Simulation summary

When AuCa2Pd in Cmmm, No. 65 is calculated with DFT (PBEsol), the bulk modulus K is 59 GPa.
When S2Se3SiY6 in C2/m, No. 12 is calculated with PET-MAD-S 1.6 (machine-learned potential), the bulk modulus K is 75 GPa.
We ran DFT (PBEsol) on N5Zr4 in I4/m, No. 87 and found that its bulk modulus K is 217 GPa.
We ran PET-MAD-S 1.6 (machine-learned potential) on BrCsFI in I4/mmm, No. 139 and found that its bulk modulus K is 19 GPa.
We ran MACE-MPA-0 (machine-learned potential) on C2CrSc2 in C2/m, No. 12 and found that its bulk modulus K is 121 GPa.
When Ag12AuCu in Cmmm, No. 65 is calculated with PET-OMat-S (machine-learned potential), the bulk modulus K is 92 GPa.
We ran DFT (PBEsol) on AuBi2Te in R-3m (remark: doubtful: it relaxed to a cell whose proportions differ from the given one's by over 8%) and found that its bulk modulus K is 66 GPa.
When Al2Ru3Ta in P4/mmm, No. 123 is calculated with PET-MAD-S 1.6 (machine-learned potential), the bulk modulus K is 208 GPa.
When Rh3Sn in Fmmm, No. 69 is calculated with HSE06 hybrid DFT, the bulk modulus K is 232 GPa.
When HfS8Ti7 in P-6m2, No. 187 is calculated with PET-OMAD-S (machine-learned potential), the bulk modulus K is 142 GPa.
When Ag2Al2La in P4/nmm, No. 129 is calculated with DFT (PBEsol), the bulk modulus K is 86 GPa.
When GeMg2N4Si in Pmn21, No. 31 is calculated with DFT (PBEsol), the bulk modulus K is 166 GPa.
We ran MACE-MPA-0+D3(BJ) (machine-learned potential) on Al4In2PSb5 in Aem2, No. 39 and found that its bulk modulus K is 58 GPa.
When K2O4RbRe in I-4, No. 82 is calculated with DFT (PBEsol), the bulk modulus K is 32 GPa.
When Ba2OS in P-4m2, No. 115 is calculated with BEEF-vdW, the bulk modulus K is 34 GPa.
We ran PET-OMAD-S (machine-learned potential) on HgMgSeTe in Pm, No. 6 and found that its bulk modulus K is 42 GPa.
We ran PET-OMAD-S (machine-learned potential) on Ag4Cd2SSeSi2Te6 in P1, No. 1 and found that its bulk modulus K is 47 GPa.
We ran HSE06 hybrid DFT on CaN6 in Fddd, No. 70 and found that its bulk modulus K is 47 GPa. Measurements on it find a bulk modulus of 31 GPa.
When CCr2Sc2Si2 in C2/m, No. 12 is calculated with SevenNet-0 (machine-learned potential), the bulk modulus K is 103 GPa.
We ran DFT (PBEsol) on HgMgZn2Te4 in Pm and found that its bulk modulus K is 44 GPa.
When Ca3FeO4 in Pm-3m is calculated with PET-OMat-S (machine-learned potential), the bulk modulus K is 108 GPa.
We ran CHGNet 0.3.0 (machine-learned potential) on F3Li3MoO3 in R3, No. 146 and found that its bulk modulus K is 48 GPa.
We ran DFT (PBEsol) on Y2Ir6B in Fm-3m and found that its bulk modulus K is 246 GPa.
When B2Hf2Mn in P4/mbm, No. 127 is calculated with r2SCAN meta-GGA, the bulk modulus K is 216 GPa.